Computed values

Formula; Space group; Case; Method; Calculated band gap [eV]
Ge1 Pt1 Zr2; -; thin (010)-oriented layer, roughly 8 angstroms thick, using the ordered phase's crystallographic axes, outermost platinum atoms replaced by gold; r2SCAN meta-GGA; 0.00
C2 Hf2 N1 Ta1; P3m1; (11-20) slab, film thickness 8.0 Å; r2SCAN+SOC; 0.00
Sc3BC3; P4/mmm; (110) surface, 9.3 Å film; r2SCAN meta-GGA; 0.00
Ir1 Ru1 Sc2; Fm-3m; (110) slab, film thickness 6.7 Å; DFT (PBEsol); 0.00